Computed values

With DFT-r2SCAN, we obtain for a (0 1 0)-oriented Sc4NS surface (space group C2/m) (5.0 Å film) an E_surf of 1.58 J m-2.
With N12-SX, we obtain for a (0 0 1)-oriented Mg4VO5 surface (space group I4/m) (6.4 Å film) (remark: not the ground state) a magnetization M of 0.30 μB per atom.